{"compound": "trigonal Fe2 Rh3 Sn3 Ti2 Zr1", "space_group": "P3m1", "method": "DFT (r2SCAN)", "site magnetic moment (max.) [μ_B]": 2.17, "magnetisation μ0M [T]": 0.00, "Fermi-level spin polarization magnitude [%]": 0.00, "energy gain of the FM state over the most stable alternative spin configuration [meV per magnetic atom]": -16}
{"compound": "AgV2O5", "space_group": "P21/c", "method": "r²SCAN+U", "site magnetic moment (max.) [μ_B]": 0.72, "magnetisation μ0M [T]": 0.00, "energy gain of the FM state over the most stable alternative spin configuration [meV per magnetic atom]": -5}